Calculated properties

Compound & System & Theory & Remark & Result \\
\hline
bare Ta(110) & surface Ta atom (bonded to H and 10 Ta, and to Si of the adsorbate; 0.1 Å above the adsorbate-free surface's top heavy atom; Ta-Ta 2.77 to 3.61 Å, Ta-adsorbate Si 2.54 Å; one of 2 alike) beside reacted Si2H6 (split into H2Si2 (on Ta) and 4 × H (on Ta)), coverage 0.81 per nm² & r²SCAN+rVV10 & other products may be lower & bond length Ta-H 2.00 Å \\
bare θ-TaN(0001), ending in Ta & surface Ta atom (bonded to H and 3 N; level with the adsorbate-free surface's top heavy atom; one of 2 alike) beside reacted EtSH (split into C2H5 (on Ta), S (on Ta) and H (on Ta)), adsorbed at an areal density of 1.12/nm² & r²SCAN+rVV10 & the surface is metastable, as it has a lower form; other products may be lower & bond length Ta-H 1.98 Å; shortest bond length Ta-N 2.21 Å; longest bond length Ta-N 2.25 Å \\
O/TiN(111) (1 ML in bulk-continuation N sites, 1/3 of the O present as OH) & Ta atom (bonded to H and 5 Cl) of intact adsorbed TaCl5, adsorbed at an areal density of 1.08/nm² & r²SCAN+rVV10 & an idealized termination; a bond of the surface opens & bond length Ta-H 1.81 Å; shortest bond length Ta-Cl 2.29 Å; longest bond length Ta-Cl 2.55 Å; height above the adsorbate-free surface's top heavy atom 3.6 Å \\